r2SCAN meta-GGA run on CoPd3 in Pm-3m, cubic finished: abs(P(EF)) = 70 %